Task: estimate the DD-PBE0 result for amorphous indium magnesium oxide (In:Mg = 5:1 in atomic ratio) with interstitial hydrogen (number of atoms: 145, sample index: 3) (remark: a learned potential made the glass; the activation energy is too high, to judge by measurements on In-Ga-Zn oxides).
Answer: long-range migration barrier from the deepest site (charge +1) 1.40 eV